| Formula | Symmetry | System | Functional | Remark | Result |
|---|---|---|---|---|---|
| TiPd2Sn | I4/mmm | (100) surface, 6.4 Å film | PET-OMat-S (machine-learned potential) | - | surface energy 1.25 J/m² |
| Heusler InAu2Dy | - | - | HSE06 | - | calculated band gap 0.00 eV |
| Rh2CuGe | Fm-3m | - | HSE06 | - | density of states within about 0.4 eV of the Fermi level 0.264 states/eV per atom |
| monoclinic Ga3Al5P4As4 | No. 8 | - | PBEsol | - | calculated band gap 0.38 eV |
| CrFePd3Pt3 | Amm2 | - | PBEsol | - | magnetic moment 0.89 μB per atom |
| monoclinic mercury platinum chloride HgPtCl6 | No. 12 | - | PET-OMat-S+D3(BJ) (machine-learned potential) | without LO-TO splitting | highest zone-center phonon 328 cm⁻¹ |
| Pb2Sn2S3Te | Amm2 | - | rVV10 | doubtful: the gap is so narrow that the bands may be inverted | hole mass (harmonic mean over directions) 0.127 m_e |
| Sc2SiGeO7 | Imma | - | r²SCAN0 | - | calculated band gap 6.52 eV |
| tetragonal VAu8 intermetallic | No. 139 | (110) slab, 6.2 Å film | PBEsol | not the ground state | density of states within about 0.2 eV of the Fermi level 0.754 states/eV per atom; largest spin moment on one atom 2.182 μB |
| orthorhombic La2RhSn4 intermetallic | No. 38 | - | r²SCAN+SOC | - | density of states within about 0.2 eV of the Fermi level 0.502 states/eV per atom |
| IrNi4 intermetallic | - | thin (100)-oriented layer, about 8 Å thick ({310} on the underlying cubic axes), with Fe for the outermost Ni | HSE06 | doubtful | work function 4.10 eV |
| hexagonal niobium telluride Nb3Te4 | No. 176 | Na_Nb center, 1 in 18 | r2SCAN | - | lattice constant a 10.86 Å; lattice constant c 3.707 Å; mean distance from the doped site to its 8 nearest neighbours 3.072 Å; change in volume per atom 1.959 % |
| rhombohedral CdPbSTe(11-20) | No. 160 | 4.2 Å film | HSE06@PBE | - | ionization energy 5.57 eV |
| magnesium lanthanum iridium germanide MgLaIrGe2 | - | thin (100)-oriented layer, about 12 Å thick, with Sc for the outermost La | r2SCAN | - | calculated band gap 0.00 eV |
| Cd5S2Te3 | Imm2 | - | Stillinger-Weber (force field) | without LO-TO splitting | highest zone-center phonon 353 cm⁻¹ |
| orthorhombic cesium mercury indium selenide CsHg2InSe4(100) | No. 23 | 13.7 Å film | HSE12 | doubtful: the k-points may have missed a band edge, or a crossing of bands | calculated band gap 2.99 eV |